At the rev-vdW-DF2 level, the reaction Al(CH3)2Cl* → Al(CH3)Cl* + CH3* on Al/Sc-terminated Al3Sc(111) precovered with 2.5 Me-amd per nm² (2.03 nm² cell, Me-amd: N,N'-dimethylacetamidinate) (remark: the layer rearranges into a higher form than its reference, and a lower one may exist) shows a transition-state Al–C bond length for the bond being broken of 2.57 angstrom, an abs(ν_imag) at the TS, rigid slab of 144 cm^-1, a transition-state net Bader charge of the adsorbate of -1.20 e and a zero-point vibrational energy correction to the forward reaction barrier of -0.01 eV.
According to rev-vdW-DF2, the reaction Al(C2H5)3* → Al(C2H5)2* + C2H5* on Al-terminated γ-TiAl(110) precovered with 8.8 CH3 per nm² (1.37 nm² cell) (remark: the layer has a lower arrangement that the search missed; the surface itself rearranges; the search may have missed a lower arrangement of the layer; may include a further rebuilding of the surface; the layer is metastable) has a transition-state Al–C bond length for the bond being broken of 2.69 angstrom, an abs(ν_imag) at the TS, rigid slab of 114 cm^-1 and a zero-point vibrational energy correction to the forward reaction barrier of 0.06 eV.